Crystal  Space group  Case  Theory  Remark  Result
CsRb3C4N4  Fmm2  -  N12  -  cell volume per atom 27.8 A^3/atom
MnCo2Pb  Fm-3m  -  HSEsol  doubtful  polycrystalline longitudinal sound velocity 3.713 km/s; aggregate shear-wave velocity VS 2.241 km/s; Debye temperature derived from elastic moduli 297.1 K
L12 TiIr3  Pm-3m  at 5 GPa  PBEsol  -  lowest ω_opt(Γ) (< 0 if imaginary) 138.4 cm-1
HfO2  Pca21  -  MACE-MPA-0 (machine-learned potential)  -  lowest ω_opt(Γ) (< 0 if imaginary) 110.3 cm-1
Sr2TlInBr2Cl4  P1  -  MACE-MPA-0 (machine-learned potential)  -  aggregate shear-wave velocity VS 1.309 km/s; Debye temperature derived from elastic moduli 131.3 K
elemental ruthenium  -  -  r2SCAN  -  density of states within about 0.2 eV of the Fermi energy 0.774 states/eV per atom; average Fermi velocity 6.762 10⁵ m/s
MgGeSb2  I-42d  at 1.5 GPa  Hartree-Fock+SOC  -  lowest ω_opt(Γ) (< 0 if imaginary) 73.16 cm-1
Zn2Ga2Sn2Bi5Sb  C2  -  PBEsol  -  density of states within about 0.4 eV of the Fermi energy 0.177 states/eV per atom; G_Hill 17.80 GPa; E_Hill 46.71 GPa; maximum phonon frequency at Γ (simulation cell) 193.4 cm-1; excess enthalpy over a mechanical mixture of Imm2 ZnGaSnSb3 and Imm2 ZnGaSnBi3 -2.045 meV per atom; ν (Hill average) 0.312
NaLi2P  Fm-3m  -  mBEEF  -  electron effective mass 0.33 m₀
SrCaAu2Zn  Imm2  -  LDA  doubtful: it includes the strain energy of another functional's geometry  formation energy per atom -0.61 eV/atom
AuBiS2  R-3m  -  PBEsol  -  lowest ω_opt(Γ) (< 0 if imaginary) 42.88 cm-1; mean electronic dielectric constant ε∞ 9.936; direction-averaged n(0) 3.152
CaPdNiP2  I-4m2  +2.4% uniaxial strain along [001]  r2SCAN  -  density of states within about 0.2 eV of the Fermi energy 0.446 states/eV per atom; elastic strain energy 4.719 meV per atom; applied uniaxial stress (σ > 0 for tension) 3.889 GPa
CuGaGe  F-43m  -  HSE06  without LO-TO splitting  top zone-centre optical mode 186 cm-1
Mg2Si2PSbAs2  C2  -  r2SCAN+rVV10  -  cell volume per atom 24.0 A^3/atom
Mn2Hg2STe3  R3m  -  PBEsol  -  density of states within about 0.2 eV of the Fermi energy 0.209 states/eV per atom; near-EF spin polarization -19.72 %; maximum atom-resolved spin moment 4.183 μ_B
Pd2AgZn  Fm-3m  at 16 GPa  SCAN+rVV10  -  density of states within about 0.2 eV of the Fermi energy 0.158 states/eV per atom; average Fermi velocity 10.89 10⁵ m/s